Computed values

Crystal	Space group	System	observed	Theory	Remark	Result
InSe	-	ultrathin sheet, +0.75% biaxial strain in its plane	-	GGA-PBE	-	effective mass of electrons 0.18 mₑ
rhombohedral LaO6ScY2	R3	-	-	r²SCAN	-	effective mass of electrons 0.95 mₑ
IrCo3GeSi3	R3	at 1.5 GPa	-	SevenNet-l3i5 (machine-learned potential)	without LO-TO splitting	highest optical phonon frequency at Γ 402 cm⁻¹
HfSn2SiO8	Pmmm	-2% biaxial strain in the (001) plane	-	r²SCAN	-	computed band gap 2.66 eV
hexagonal As2Cl2VW	P-6m2	-	-	r²SCAN	-	near-Fermi-level density of states (DOS, window half-width ≈ 0.2 eV) 0.563 states/eV per atom
TeZn	-	+0.75% biaxial strain in the (001) plane	-	GGA-PBEsol	-	strain energy Es 0.565 meV per atom; average in-plane normal stress (+ tensile, − compressive) 0.486 GPa
orthorhombic FePt3	Cmmm	+4.5% biaxial strain in the (001) plane	unstrained FePt3 (phase not stated): ordered moment = 3.3 μB (for Fe)	LDA (VWN)	-	near-Fermi-level density of states (DOS, window half-width ≈ 0.2 eV) 1.098 states/eV per atom; spin polarisation in the vicinity of the Fermi level -36.24 %; maximum atom-resolved spin moment 3.142 μB
orthorhombic CN3Ti3V	Amm2	-	-	MACE-MPA-0 (machine-learned potential)	-	G_VRH 175.8 GPa; Young's modulus (Voigt–Reuss–Hill average) 433.2 GPa; Poisson's ratio νH in the Hill approximation 0.232; vL (polycrystal) 9.565 km s⁻¹; S-wave velocity of the polycrystalline material 5.649 km s⁻¹; Debye temperature from elastic constants 884.0 K